Simulation summary

Q: What does HSE06 hybrid DFT give for Sn4SSe2Te (No. 160) (in the Ge4SSe2Te lattice)?
A: The computed E_g is 0.00 eV.